Computed values

Mo(C6H6)2(ads) on clean Co(0001), coverage 1.19 × 10¹⁴ cm⁻², molecular state by r2SCAN+rVV10 (remark: partly dissociated, with a bond stretched by over 18%) → shortest bond length between an Mo atom of the adsorbate and an Co atom of the surface 2.53 angstrom, shortest bond length between an C atom of the adsorbate and an Co atom of the surface 2.05 angstrom, largest-magnitude change in Mo-C bond length on adsorption (signed) 1.022 angstrom, maximum adsorption-induced C–C bond length change 0.058 angstrom, largest-magnitude change in C-H bond length on adsorption (signed) 0.043 angstrom